Calculated properties

r²SCAN, averaged at 300 K predicts that orthorhombic InOCl (Pmmn) has an average effective mass of holes of 1.72 m0.

When Ca(OH)2 (P-3m1) is measured, the density is 2.24 g/cm³ (portlandite) and the cohesive energy is 2097.9 kJ/mol (298 K, enthalpy of atomisation at 298.15 K). r²SCAN+rVV10 predicts that portlandite Ca(OH)2 has a density of 2.34 g/cm3, a decomposition energy ΔE_d (compound minus competing phases) of -40 meV/atom and a cohesive energy of the solid of 4.57 eV per atom.